First-principles data

r2SCAN run on ZrSi5N8 (R-3m) finished: electron effective mass = 0.51 electron masses
PBE run on cubic cesium antimonide (Fm-3m) finished: electron effective mass = 0.17 electron masses
r2SCAN run on cubic perovskite rubidium magnesium fluoride (Pm-3m) finished: electron effective mass = 0.47 electron masses
LDA run on bismuth manganese sulfide (BiMnS3) (C2/m) (remark: doubtful: the gap is so narrow that the bands may be inverted) finished: electron effective mass = 0.51 electron masses
PBE+D3(BJ) run on CdI2-type MgI2 (P-3m1), +1% biaxial strain in the (0001) plane finished: electron effective mass = 0.48 electron masses
AM05 run on TeSe2 (P43212), (110)-plane biaxial strain: -1% finished: electron effective mass = 0.22 electron masses
LDA run on HfSiC2 (Cm) finished: electron effective mass = 0.65 electron masses
PBE run on BaSrHf2O6 (Pmm2) finished: electron effective mass = 0.49 electron masses